{"compound": "Br5 Ca4 P1", "space_group": "C2/m", "method": "LDA", "calculated band gap [eV]": 1.96}
{"compound": "Al5 Co2", "space_group": "P6₃/mmc", "system": "substitutional Ru impurity at the Co site (12-fold site), site fraction 1/8", "method": "HSE06", "density of states within about 0.4 eV of the Fermi level [states/eV per atom]": 0.227}
{"compound": "La3 Ni8 Y1", "space_group": "Cm", "system": "neutral Ni vacancy defect (site 4 of 4), supercell of 36 atoms", "method": "r2SCAN+rVV10", "density of states within about 0.4 eV of the Fermi level [states/eV per atom]": 0.650}
{"compound": "MoMnGaC", "space_group": "P-3m1", "system": "(11-20) surface, 5.9 Å film", "method": "PBEsol", "surface energy [J/m²]": 2.44}
{"compound": "Ti1 Zn3 Zr2", "space_group": "P4/mmm", "method": "r²SCAN", "energy of formation [eV per atom]": -0.29}
{"compound": "Cl2 Hg3 Te2", "space_group": "I2₁3", "system": "substitutional I impurity at the Te site, site fraction 1/8", "method": "MACE-MPA-0 (machine-learned potential)", "substitution energy [eV]": 0.32}
{"compound": "chalcopyrite CdGeP2", "space_group": "I-42d", "system": "As substituting for Ge, 1 in 8", "method": "LDA", "remark": "doubtful: it includes the strain energy of another functional's geometry", "substitution energy [eV]": 1.42}
{"compound": "LaCoAl", "space_group": "P21/c", "system": "(010) surface, 8.8 Å film", "method": "HSE06", "remark": "doubtful: it includes the strain energy of another functional's geometry", "surface energy [J/m²]": 1.06}
{"compound": "Cd1 N2 Si1", "space_group": "I4̄2d", "system": "substitutional B impurity at the Si site, site fraction 1/8", "method": "HSE06", "calculated widest gap near the Fermi level [eV]": 2.401, "calculated gap between filled and empty levels [eV]": 0.000, "net spin moment of the cell [μB]": 1, "largest spin moment on one atom [μB]": 0.129}
{"compound": "Ag3 La4 Sn1 (100) surface", "space_group": "I4/mmm", "system": "10.8 Å thin film", "method": "HSE06", "work function [eV]": 2.96}
{"compound": "Co2 Ir1 Ru1 Zn12", "space_group": "Fmm2", "method": "MACE-MPA-0 (machine-learned potential)", "volume [Å³ per atom]": 13.5}
{"compound": "Pt1 S4 Se2 Ti2", "space_group": "Cm", "method": "PET-OMat-S+D3(BJ) (machine-learned potential)", "energy of formation [eV per atom]": -0.98}